{"formula": "methylated amorphous SiO2 (a model of SiOCH), with 2.8 Si-CH3 and 1.4 OH per nm²", "case": "tricarbonyl(trimethylenemethane)ruthenium adsorbed on a full inhibitor layer of acetic acid (bound by AcOH + OH* → C2H3O2* + H2O; 0.7 per nm²), 1.45 nm² cell, gas at 10 Pa", "xc": "transition-state theory on optB88-vdW//r2SCAN+rVV10", "remark": "not checked against measurements; one patch of a glass that a learned potential made; the slab may have a lower form; with estimated vibrations", "log10 θ_eq of the intact molecule at 250 °C, neglecting reactions": -8.0}